crystal  case  functional  remark  bond length Si-Ge [Å]  bond length Si-O (to the adsorbate) [Å]
pristine Si$_{0.5}$Ge$_{0.5}$(100) with buckled dimers in a p(2×2) arrangement  surface Si atom (bonded to 3 Ge, and to O of the adsorbate; 0.6 Å below the adsorbate-free surface's top heavy atom) beside intact adsorbed CO2, surface concentration Γ = 0.82 nm⁻²  r²SCAN+rVV10  one random arrangement of the alloy  2.38  1.73